Simulation summary

According to PBEsol on HSE06 geometries, silicon-site manganese (Mn_Si) in 4H-silicon carbide (4H polytype, charge -2, spin 5/2, on the hexagonal site of Si, about C3v symmetry, nucleus: C with 4 Si at 1.86 to 1.90 Å, 4.78 Å from the atom with the most spin, mean of 9 alike) has an isotropic ¹³C hyperfine coupling constant of 2.85 MHz, an axial component b of the carbon-13 hyperfine tensor (A∥ = a + 2b) of 0.39 MHz and a Voronoi atomic spin population ρ of 0.013 electrons.